Simulation summary

Q: What does r2SCAN give for an In atom (bonded to 6 O at 2.12 to 2.34 Å) in amorphous In-Ga-Zn oxide (In:Ga:Zn = 4:1:1) (defect-free, quenched sample 6) (remark: such values missed their lab check, which had only other elements; a learned potential made the glass)?
A: The C_Q (e²qQ/h) of ¹¹⁵In is -191 MHz and the electric field gradient asymmetry parameter is 0.25.

Q: What does HSE06 on r2SCAN geometries give for an In atom (bonded to 6 O at 2.07 to 2.53 Å) in amorphous indium gallium oxide with an atomic In:Ga ratio of 3:1 (pristine structure from quench run 6) (remark: such values missed their lab check, which had only other elements; a learned potential made the glass; the sign means little, as η is near 1)?
A: The C_Q (e²qQ/h) of ¹¹⁵In is -183 MHz.

Q: What does HSE06 on r2SCAN geometries give for an In atom (bonded to 6 O; 3.34 Å from the defect) at interstitial H (charge -1; as H on metal; nearest metals In at 1.7 Å, Zn at 1.8 Å, In at 2.1 Å, In at 3.3 Å and In at 3.4 Å) in amorphous indium zinc oxide with an atomic In:Zn ratio of 2:1 (remark: such values missed their lab check, which had only other elements; a learned potential made the glass; usually not the lowest form at this charge)?
A: The C_Q (e²qQ/h) of ¹¹⁵In is 169 MHz.

Task: estimate the r2SCAN result for an In atom (bonded to 5 O at 2.05 to 2.37 Å) (the higher in coupling of 2 such) in amorphous In-Ga oxide (In:Ga = 1:1) (defect-free, quenched sample 8) (remark: such values missed their lab check, which had only other elements; a learned potential made the glass).
Answer: C_Q (e²qQ/h) of ¹¹⁵In 338 MHz and electric field gradient asymmetry parameter 0.78

Q: What does HSE06 on r2SCAN geometries give for an In atom (bonded to 5 O; to 6 O without the defect; 2.54 Å from the defect) at an O vacancy with one H 2.4 Å away (charge -1; as H on metal; the missing O was bonded to 1 In, 1 Ga and 2 Zn; the metals nearest to the vacant site are In at 1.7 Å, In at 1.9 Å, Ga at 2.5 Å, In at 2.5 Å and In at 3.4 Å) in a-In–Ga–Zn–O with cation ratio In:Ga:Zn = 3:2:1 (remark: such values missed their lab check, which had only other elements; a learned potential made the glass; it may ionize in a larger cell; metals trap two of the electrons, and in HSE06 such forms are almost never as stable as charge +1)?
A: The C_Q (e²qQ/h) of ¹¹⁵In is 311 MHz.